Calculated properties

Calculations on Ba5Nb4O15 in P-3m1 with r2SCAN yield a net moment of 0.00 μB per atom.

Calculations on CaB2C4 in No. 38 with r2SCAN yield a net moment of 0.00 μB per atom.

Calculations on SrZnSn2O6 in R3 with HSE06 yield a net moment of 0.00 μB per atom.

With r²SCAN+rVV10, we obtain for perovskite BaZrS3 in Pnma a net moment of 0.00 μB per atom.

With rev-vdW-DF2, we obtain for Zr2PS2 in P-3m1 a net moment of 0.00 μB per atom.

With HSE06, we obtain for lithium hexafluorostannate in No. 162 a net moment of 0.00 μB per atom.

With r²SCAN+rVV10, we obtain for Sr2AsI in No. 166 a net moment of 0.00 μB per atom.

With PBEsol, we obtain for La2YTh in P4/mmm a net moment of 0.00 μB per atom.